According to LDA, Fe5Ni3B4 (Pm) (remark: doubtful: it includes the strain energy of another functional's geometry) has an energy of mixing from Ni2B and Fe2B in the I4/mcm structure of 52.94 meV/atom.